DFT results

Within a learned potential, on a structure that the potential relaxed and DFT didn't, orthorhombic CeO$_{5}$Y$_{2}$ (Imm2, No. 44) is found to have a MLIP-relaxed volume (no DFT relaxation) of 14.45 A^3/atom, an energy of formation ΔE$_{f}$ from a machine-learned interatomic potential at the geometry optimized with that potential rather than DFT of -3.823 eV per atom and a MLIP energy above competing phases (MLIP-relaxed structure, no DFT relaxation) of 103 meV atom⁻¹. Within r2SCAN+rVV10, tetragonal Ag$_{2}$Cu$_{2}$O$_{3}$ (I4$_{1}$/amd, No. 141) is found to have a maximum local moment m$_{max}$ of 0.58 μB, a magnetization of 0.00 T and a magnetic energy difference ΔE = E$_{other}$ − E$_{FM}$ (lowest-energy other order) of -44 meV per magnetic atom. Within HSE06, tetragonal Bi$_{2}$ClO$_{4}$Y (P4/mmm, No. 123) is found to have a magnetic moment of 0.00 μB/atom. La2Ga2VO7Br (P4bm) was studied in r2SCAN+U, where its mass per unit volume equals 5.49 g/cm^3 and its signed distance to the hull of all other phases (positive above) equals 209 meV atom⁻¹. tetragonal CCl$_{4}$ (carbon tetrachloride) (I$\bar{4}$2m, No. 121) was studied in r2SCAN+rVV10, where its mean atomic volume equals 24.4 A^3/atom. Within r2SCAN+rVV10, cubic CaI$_{3}$Tl (Pm$\bar{3}$m, No. 221) is found to have a magnetic moment of 0.00 μB/atom. monoclinic AuPtSe$_{3}$ (P2/m, No. 10) was studied in r2SCAN+rVV10 (remark: the crystal is unstable), where its exothermicity of the O$_{2}$ uptake reaction equals 2.30 eV per molecule. Within r2SCAN+rVV10, monoclinic Cs$_{2}$NiO$_{3}$ (C2/m, No. 12) is found to have a mean atomic volume of 21.2 A^3/atom. Within r2SCAN+rVV10, orthorhombic Na$_{2}$NiO$_{2}$ (Cmc2$_{1}$, No. 36) (without spin polarization) is found to have a modulus of elasticity in shear of 32 GPa and a Young modulus of 86 GPa. Within r2SCAN+U, monoclinic F$_{4}$MgMn (P2$_{1}$/c, No. 14) is found to have a calculated electronic band gap of 4.42 eV. Within r2SCAN, tetragonal Au$_{2}$NbScZr$_{2}$ (P4/mmm, No. 123) is found to have a K$_{0}$ of 123 GPa. trigonal Co$_{2}$H$_{2}$Li (P$\bar{3}$m1, No. 164) was studied in r2SCAN (remark: the magnetic order is undecided), where its maximum local moment m$_{max}$ equals 1.66 μB, its magnetization equals 1.06 T, its abs(P(E$_{F}$)) equals 76 % and its magnetic energy difference ΔE = E$_{other}$ − E$_{FM}$ (lowest-energy other order) equals 0.7 meV per magnetic atom.